Crystal; Symmetry; Method; Result
Y7Bi3Te6; P-31m; r²SCAN+rVV10; "density 6.26 g/cm³; energy above competing phases 8 meV/atom; cohesive energy 4.79 eV/atom; states at Fermi level 0.02 per eV per atom"
In2 Se3; Cmc21; r2SCAN; net magnetic moment 0.00 μB per atom